## copper arsenide (Cu8As) in I4/mmm, no. 139
r2SCAN results
remark: metallic, and in good metals electrons carry most of the heat
K/G: 3.31
vl: 4.85 km/s
transverse speed of sound: 2.25 km/s
mean acoustic wave velocity: 2.53 km/s
θD: 330 K
κ_min: 0.99 W/m·K

## Sc2PtCuGa4 intermetallic in Amm2, no. 38
r2SCAN results
reflectivity (450 nm): 50 %
reflectivity (550 nm): 53 %
reflectivity (633 nm): 54 %
reflectivity (650 nm): 54 %

## strontium yttrium nickel germanide (SrYNi2Ge4) in Amm2, no. 38
r2SCAN results
electron occupation of the 4p subshell per germanium atom: 3.1
germanium 4p band centre (filled states only, Fermi level at zero): -3.21 eV

## Er2Fe2Si2C in C2/m
r2SCAN results
elastic stiffness C11: 184 GPa
elastic stiffness C12: 93.0 GPa
elastic stiffness C13: 54.4 GPa
elastic stiffness C22: 246 GPa
elastic stiffness C23: 46.7 GPa
elastic stiffness C33: 206 GPa